two-step thermal ALD cycle (Ti(N(CH3)2)4 / Si2H6) depositing TiSi2 on Si-terminated C49-TiSi2(021) with axes a < c < b, doses: 10 Pa for 2 s then 100 Pa for 10 s, with 5 s purges | a mean-field microkinetic model on rev-vdW-DF2 (worse than guessing on published processes) (remark: this model missed its lab check; the model has no sink for the precursor's carbon, so any that stays limits growth; no growth of TiSi2, with solid SiC favoured; that may be false, as this functional puts deposition too far uphill) | net GPC (Si, 300 °C): 0.00 atoms/nm² | net GPC (Ti, 300 °C): 0.00 atoms/nm²
thermal ALD of Ti5Si3 on Si/Ti-terminated Ti5Si3(0001) from Ti(CH3CH(CH3)O)4, then SiH3N(CH3)2, doses: 10 Pa for 2 s then 100 Pa for 10 s, with 5 s purges | a mean-field microkinetic model on r2SCAN+rVV10//rev-vdW-DF2 (worse than guessing on published processes) (remark: this model missed its lab check; the model has no sink for the precursor's carbon, so any that stays limits growth; no growth of Ti5Si3, with solid Ti2O3 favoured; that may be false, as this functional puts deposition too far uphill) | net GPC (Si, 100 °C): 0.00 atoms/nm² | net GPC (Ti, 100 °C): 0.00 atoms/nm² | net GPC (Si, 200 °C): 0.0058 atoms/nm² | net GPC (Ti, 200 °C): 0.00 atoms/nm²